DFT results

## ThMg₃Rh₄ [R-3m, #166]
r²SCAN results
V/N: 16.8 Å3/atom